Computed values

Formula  System  Theory  Remark  Initial-state Zn 1s binding-energy shift (relative to its element's mean in the defect-free film) [eV]  Initial-state Zn 1s binding-energy shift (relative to the same atom without the defect) [eV]
amorphous form of InGaZnO4  Zn atom (bonded to 4 O; 2.36 Å from the defect) at interstitial H (charge -1; as a hydroxyl; nearest metals Zn at 2.4 Å, Ga at 2.4 Å, Zn at 2.7 Å, In at 3.1 Å and In at 3.3 Å)  DFT-r2SCAN  not checked against measurements; a learned potential made the glass; metals trap two of the electrons, and in HSE06 such forms are almost never as stable as charge +1; includes a lasting rearrangement of the glass; without the cell's charged background, about 0.2 eV higher per unit of positive charge; with the core hole its sign may differ  0.02  0.01